Relaxed structures from a DFT study of CCCHCHO adsorbed on Ir(100)

They can include metastable forms and reference structures, such as a clean host or a free molecule. Learned potentials proposed many of the starting structures, and made any amorphous part.

A slab (C4H2Ir80O), relaxed in rev-vdW-DF2 with the first 48 atoms held:
87
Lattice="10.9144 0 0 0 10.9144 0 0 0 25" pbc="T T F"
Ir 0 0 6
Ir 2.729 0 6
Ir 5.457 0 6
Ir 8.186 0 6
Ir 0 2.729 6
Ir 2.729 2.729 6
Ir 5.457 2.729 6
Ir 8.186 2.729 6
Ir 0 5.457 6
Ir 2.729 5.457 6
Ir 5.457 5.457 6
Ir 8.186 5.457 6
Ir 0 8.186 6
Ir 2.729 8.186 6
Ir 5.457 8.186 6
Ir 8.186 8.186 6
Ir 1.364 1.364 7.929
Ir 4.093 1.364 7.929
Ir 6.822 1.364 7.929
Ir 9.55 1.364 7.929
Ir 1.364 4.093 7.929
Ir 4.093 4.093 7.929
Ir 6.822 4.093 7.929
Ir 9.55 4.093 7.929
Ir 1.364 6.822 7.929
Ir 4.093 6.822 7.929
Ir 6.822 6.822 7.929
Ir 9.55 6.822 7.929
Ir 1.364 9.55 7.929
Ir 4.093 9.55 7.929
Ir 6.822 9.55 7.929
Ir 9.55 9.55 7.929
Ir 0 0 9.859
Ir 2.729 0 9.859
Ir 5.457 0 9.859
Ir 8.186 0 9.859
Ir 0 2.729 9.859
Ir 2.729 2.729 9.859
Ir 5.457 2.729 9.859
Ir 8.186 2.729 9.859
Ir 0 5.457 9.859
Ir 2.729 5.457 9.859
Ir 5.457 5.457 9.859
Ir 8.186 5.457 9.859
Ir 0 8.186 9.859
Ir 2.729 8.186 9.859
Ir 5.457 8.186 9.859
Ir 8.186 8.186 9.859
Ir 1.372 1.389 11.829
Ir 4.088 1.377 11.812
Ir 6.825 1.37 11.811
Ir 9.555 1.367 11.806
Ir 1.383 4.084 11.843
Ir 4.096 4.094 11.838
Ir 6.823 4.097 11.822
Ir 9.553 4.098 11.806
Ir 1.357 6.814 11.803
Ir 4.097 6.819 11.814
Ir 6.827 6.822 11.809
Ir 9.549 6.828 11.815
Ir 1.356 9.534 11.802
Ir 6.825 9.542 11.819
Ir 9.549 9.542 11.817
Ir 4.095 9.556 11.798
Ir 8.219 0.004 13.627
Ir 10.909 0.001 13.625
Ir 8.198 2.737 13.639
Ir 10.886 2.738 13.643
Ir 2.721 5.491 13.642
Ir 5.465 5.47 13.643
Ir 8.187 5.459 13.636
Ir 10.911 5.463 13.636
Ir 0.003 8.179 13.639
Ir 8.186 8.18 13.644
Ir 5.57 0.033 13.704
Ir 2.709 2.727 13.726
Ir 5.457 2.712 13.698
Ir 2.727 8.192 13.744
Ir 2.632 10.913 13.681
Ir 5.468 8.185 13.754
C 4.096 9.173 14.837
C 3.999 10.562 15.146
C 4.615 2.095 15.642
O 3.307 2.479 15.624
C 4.9 0.617 15.703
H 5.642 0.3 16.445
H 5.215 2.684 16.358

A slab (C4H2Ir80O), relaxed in rev-vdW-DF2 with the first 48 atoms held:
87
Lattice="10.9144 0 0 0 10.9144 0 0 0 25" pbc="T T F"
Ir 0 0 6
Ir 2.729 0 6
Ir 5.457 0 6
Ir 8.186 0 6
Ir 0 2.729 6
Ir 2.729 2.729 6
Ir 5.457 2.729 6
Ir 8.186 2.729 6
Ir 0 5.457 6
Ir 2.729 5.457 6
Ir 5.457 5.457 6
Ir 8.186 5.457 6
Ir 0 8.186 6
Ir 2.729 8.186 6
Ir 5.457 8.186 6
Ir 8.186 8.186 6
Ir 1.364 1.364 7.929
Ir 4.093 1.364 7.929
Ir 6.822 1.364 7.929
Ir 9.55 1.364 7.929
Ir 1.364 4.093 7.929
Ir 4.093 4.093 7.929
Ir 6.822 4.093 7.929
Ir 9.55 4.093 7.929
Ir 1.364 6.822 7.929
Ir 4.093 6.822 7.929
Ir 6.822 6.822 7.929
Ir 9.55 6.822 7.929
Ir 1.364 9.55 7.929
Ir 4.093 9.55 7.929
Ir 6.822 9.55 7.929
Ir 9.55 9.55 7.929
Ir 0 0 9.859
Ir 2.729 0 9.859
Ir 5.457 0 9.859
Ir 8.186 0 9.859
Ir 0 2.729 9.859
Ir 2.729 2.729 9.859
Ir 5.457 2.729 9.859
Ir 8.186 2.729 9.859
Ir 0 5.457 9.859
Ir 2.729 5.457 9.859
Ir 5.457 5.457 9.859
Ir 8.186 5.457 9.859
Ir 0 8.186 9.859
Ir 2.729 8.186 9.859
Ir 5.457 8.186 9.859
Ir 8.186 8.186 9.859
Ir 1.359 1.357 11.802
Ir 4.1 1.368 11.83
Ir 6.82 1.362 11.847
Ir 9.529 1.374 11.83
Ir 1.36 4.094 11.798
Ir 4.101 4.08 11.822
Ir 6.826 4.074 11.832
Ir 9.543 4.083 11.812
Ir 1.359 6.83 11.813
Ir 4.088 6.826 11.816
Ir 6.822 6.811 11.806
Ir 9.554 6.833 11.806
Ir 1.363 9.546 11.813
Ir 4.083 9.55 11.801
Ir 6.821 9.554 11.81
Ir 9.56 9.556 11.794
Ir 0.024 2.724 13.632
Ir 2.683 2.723 13.634
Ir 0.007 5.46 13.626
Ir 2.684 5.459 13.625
Ir 2.727 8.191 13.639
Ir 10.911 8.195 13.636
Ir 0.002 10.911 13.634
Ir 2.72 10.908 13.636
Ir 5.441 10.878 13.637
Ir 8.2 10.892 13.634
Ir 8.3 2.74 13.712
Ir 5.323 5.44 13.714
Ir 8.283 5.442 13.704
Ir 5.452 8.184 13.749
Ir 8.203 8.199 13.743
Ir 5.345 2.69 13.754
C 6.854 7.252 14.838
C 6.918 5.852 15.136
O 6.872 2.734 15.321
C 5.903 3.558 15.748
C 5.927 5.024 15.76
H 5.234 3.086 16.48
H 5.235 5.478 16.479

A slab (C4H2Ir80O), relaxed in rev-vdW-DF2 with the first 48 atoms held:
87
Lattice="10.9144 0 0 0 10.9144 0 0 0 25" pbc="T T F"
Ir 0 0 6
Ir 2.729 0 6
Ir 5.457 0 6
Ir 8.186 0 6
Ir 0 2.729 6
Ir 2.729 2.729 6
Ir 5.457 2.729 6
Ir 8.186 2.729 6
Ir 0 5.457 6
Ir 2.729 5.457 6
Ir 5.457 5.457 6
Ir 8.186 5.457 6
Ir 0 8.186 6
Ir 2.729 8.186 6
Ir 5.457 8.186 6
Ir 8.186 8.186 6
Ir 1.364 1.364 7.929
Ir 4.093 1.364 7.929
Ir 6.822 1.364 7.929
Ir 9.55 1.364 7.929
Ir 1.364 4.093 7.929
Ir 4.093 4.093 7.929
Ir 6.822 4.093 7.929
Ir 9.55 4.093 7.929
Ir 1.364 6.822 7.929
Ir 4.093 6.822 7.929
Ir 6.822 6.822 7.929
Ir 9.55 6.822 7.929
Ir 1.364 9.55 7.929
Ir 4.093 9.55 7.929
Ir 6.822 9.55 7.929
Ir 9.55 9.55 7.929
Ir 0 0 9.859
Ir 2.729 0 9.859
Ir 5.457 0 9.859
Ir 8.186 0 9.859
Ir 0 2.729 9.859
Ir 2.729 2.729 9.859
Ir 5.457 2.729 9.859
Ir 8.186 2.729 9.859
Ir 0 5.457 9.859
Ir 2.729 5.457 9.859
Ir 5.457 5.457 9.859
Ir 8.186 5.457 9.859
Ir 0 8.186 9.859
Ir 2.729 8.186 9.859
Ir 5.457 8.186 9.859
Ir 8.186 8.186 9.859
Ir 1.361 1.358 11.811
Ir 4.099 1.353 11.808
Ir 6.825 1.369 11.816
Ir 9.548 1.368 11.815
Ir 1.363 4.096 11.783
Ir 4.104 4.079 11.81
Ir 6.826 4.088 11.822
Ir 9.55 4.083 11.819
Ir 1.364 6.844 11.813
Ir 4.092 6.841 11.828
Ir 6.818 6.818 11.812
Ir 9.543 6.823 11.803
Ir 1.378 9.546 11.844
Ir 6.812 9.555 11.809
Ir 9.551 9.563 11.806
Ir 4.072 9.534 11.856
Ir 2.73 0.029 13.645
Ir 5.46 0.004 13.641
Ir 8.182 0 13.637
Ir 10.903 0.005 13.64
Ir 5.458 2.722 13.64
Ir 8.185 2.727 13.643
Ir 2.758 5.461 13.637
Ir 5.465 5.46 13.631
Ir 8.185 5.464 13.634
Ir 5.489 8.187 13.644
Ir 8.185 8.191 13.629
Ir 10.87 8.207 13.623
Ir 2.725 2.73 13.722
Ir 10.905 2.735 13.74
Ir 10.904 5.497 13.691
Ir 2.709 8.175 13.76
C 1.334 3.765 14.81
C 1.537 5.094 15.253
O 2.54 7.969 15.773
C 1.52 5.84 16.447
C 2.002 7.139 16.608
H 1.135 5.363 17.352
H 1.946 7.556 17.625

A slab (C4H2Ir80O), relaxed in rev-vdW-DF2 with the first 48 atoms held:
87
Lattice="10.9144 0 0 0 10.9144 0 0 0 25" pbc="T T F"
Ir 0 0 6
Ir 2.729 0 6
Ir 5.457 0 6
Ir 8.186 0 6
Ir 0 2.729 6
Ir 2.729 2.729 6
Ir 5.457 2.729 6
Ir 8.186 2.729 6
Ir 0 5.457 6
Ir 2.729 5.457 6
Ir 5.457 5.457 6
Ir 8.186 5.457 6
Ir 0 8.186 6
Ir 2.729 8.186 6
Ir 5.457 8.186 6
Ir 8.186 8.186 6
Ir 1.364 1.364 7.929
Ir 4.093 1.364 7.929
Ir 6.822 1.364 7.929
Ir 9.55 1.364 7.929
Ir 1.364 4.093 7.929
Ir 4.093 4.093 7.929
Ir 6.822 4.093 7.929
Ir 9.55 4.093 7.929
Ir 1.364 6.822 7.929
Ir 4.093 6.822 7.929
Ir 6.822 6.822 7.929
Ir 9.55 6.822 7.929
Ir 1.364 9.55 7.929
Ir 4.093 9.55 7.929
Ir 6.822 9.55 7.929
Ir 9.55 9.55 7.929
Ir 0 0 9.859
Ir 2.729 0 9.859
Ir 5.457 0 9.859
Ir 8.186 0 9.859
Ir 0 2.729 9.859
Ir 2.729 2.729 9.859
Ir 5.457 2.729 9.859
Ir 8.186 2.729 9.859
Ir 0 5.457 9.859
Ir 2.729 5.457 9.859
Ir 5.457 5.457 9.859
Ir 8.186 5.457 9.859
Ir 0 8.186 9.859
Ir 2.729 8.186 9.859
Ir 5.457 8.186 9.859
Ir 8.186 8.186 9.859
Ir 1.364 1.346 11.809
Ir 4.085 1.346 11.827
Ir 9.558 1.346 11.827
Ir 6.822 1.369 11.812
Ir 1.364 4.097 11.782
Ir 4.103 4.106 11.81
Ir 6.822 4.096 11.822
Ir 9.54 4.107 11.81
Ir 1.364 6.826 11.814
Ir 4.101 6.825 11.808
Ir 6.822 6.818 11.817
Ir 9.542 6.825 11.808
Ir 1.364 9.541 11.838
Ir 6.822 9.545 11.805
Ir 4.079 9.554 11.835
Ir 9.564 9.554 11.835
Ir 5.463 2.729 13.634
Ir 8.18 2.729 13.634
Ir 5.459 5.463 13.64
Ir 8.184 5.463 13.64
Ir 2.739 8.168 13.638
Ir 5.463 8.182 13.64
Ir 8.18 8.182 13.64
Ir 10.904 8.168 13.638
Ir 5.484 10.909 13.64
Ir 8.159 10.909 13.64
Ir 2.751 2.717 13.654
Ir 10.892 2.718 13.654
Ir 2.73 5.455 13.733
Ir 10.913 5.455 13.733
Ir 2.799 10.91 13.705
Ir 10.844 10.91 13.705
C 1.364 4.429 14.821
C 1.367 3.071 15.214
O 1.364 0.09 15.341
C 1.361 0.913 16.404
C 1.363 2.279 16.405
H 1.355 0.369 17.357
H 1.361 2.778 17.377

A slab (C4H2Ir80O), relaxed in rev-vdW-DF2 with the first 48 atoms held:
87
Lattice="10.9144 0 0 0 10.9144 0 0 0 25" pbc="T T F"
Ir 0 0 6
Ir 2.729 0 6
Ir 5.457 0 6
Ir 8.186 0 6
Ir 0 2.729 6
Ir 2.729 2.729 6
Ir 5.457 2.729 6
Ir 8.186 2.729 6
Ir 0 5.457 6
Ir 2.729 5.457 6
Ir 5.457 5.457 6
Ir 8.186 5.457 6
Ir 0 8.186 6
Ir 2.729 8.186 6
Ir 5.457 8.186 6
Ir 8.186 8.186 6
Ir 1.364 1.364 7.929
Ir 4.093 1.364 7.929
Ir 6.822 1.364 7.929
Ir 9.55 1.364 7.929
Ir 1.364 4.093 7.929
Ir 4.093 4.093 7.929
Ir 6.822 4.093 7.929
Ir 9.55 4.093 7.929
Ir 1.364 6.822 7.929
Ir 4.093 6.822 7.929
Ir 6.822 6.822 7.929
Ir 9.55 6.822 7.929
Ir 1.364 9.55 7.929
Ir 4.093 9.55 7.929
Ir 6.822 9.55 7.929
Ir 9.55 9.55 7.929
Ir 0 0 9.859
Ir 2.729 0 9.859
Ir 5.457 0 9.859
Ir 8.186 0 9.859
Ir 0 2.729 9.859
Ir 2.729 2.729 9.859
Ir 5.457 2.729 9.859
Ir 8.186 2.729 9.859
Ir 0 5.457 9.859
Ir 2.729 5.457 9.859
Ir 5.457 5.457 9.859
Ir 8.186 5.457 9.859
Ir 0 8.186 9.859
Ir 2.729 8.186 9.859
Ir 5.457 8.186 9.859
Ir 8.186 8.186 9.859
Ir 4.086 1.372 11.794
Ir 6.823 1.368 11.799
Ir 9.543 1.375 11.815
Ir 1.372 4.08 11.819
Ir 4.087 4.087 11.814
Ir 6.819 4.101 11.799
Ir 9.551 4.098 11.808
Ir 1.382 6.81 11.81
Ir 4.113 6.809 11.792
Ir 6.834 6.83 11.822
Ir 9.545 6.832 11.824
Ir 1.364 9.543 11.821
Ir 4.101 9.545 11.805
Ir 6.826 9.545 11.813
Ir 9.55 9.567 11.823
Ir 1.347 1.334 11.858
Ir 5.432 0.015 13.618
Ir 2.736 2.723 13.642
Ir 5.455 2.734 13.629
Ir 10.9 2.74 13.636
Ir 8.165 2.76 13.625
Ir 0.004 5.427 13.624
Ir 2.746 5.451 13.636
Ir 5.467 5.456 13.63
Ir 8.182 5.458 13.644
Ir 5.472 8.174 13.638
Ir 8.035 0.045 13.668
Ir 0.01 8.061 13.704
Ir 2.8 8.126 13.743
Ir 8.239 8.25 13.75
Ir 2.756 0.011 13.755
Ir 10.911 0.09 13.853
C 2.008 9.489 14.893
C 0.624 9.549 15.137
O 9.243 10.647 15.263
C 9.146 9.253 15.536
C 10.513 8.719 15.717
H 8.416 9.071 16.339
H 10.726 7.973 16.488
